DFT results

Calculations on ordered Mg$_{0.25}$Cd$_{0.75}$S [Pm] with r²SCAN yield a mean distance from the Cd site to its 4 nearest neighbours of 2.545 Å. Calculations on ordered CdSe$_{0.25}$Te$_{0.75}$ [Pm] with PBEsol yield a mean distance from the Cd site to its 4 nearest neighbours of 2.768 Å.